Interstitial boron in c-boron nitride (charge +1, D2d symmetry) was studied in r²SCAN, where its average distance between the defect B atom and 2 neighboring N atoms equals 1.424 angstrom and its total magnetic moment (spin contribution) equals 0 μ_B.